{"compound": "ordered Sr0.5Ca1.5CdO3", "space_group": "C2", "method": "PBEsol", "arithmetic mean of the Voigt and Reuss shear moduli [GPa]": 62.05, "E_VRH [GPa]": 158.2, "frequency of the highest optical mode at Γ in the computed cell [1/cm]": 461.9, "excess enthalpy over a mechanical mixture of C2/m SrCa5O6 and C2/m SrCd5O6 [meV/atom]": -10.91, "ν_VRH": 0.275, "longitudinal wave velocity of the polycrystalline aggregate [km/s]": 6.144}
{"compound": "Ti4MgCd", "space_group": "Cmmm", "method": "WC", "remark": "doubtful: the average over energy may be far from the value at the Fermi level itself, and can even change the other way", "DOS within ~0.4 eV of EF [states/eV per atom]": 0.757}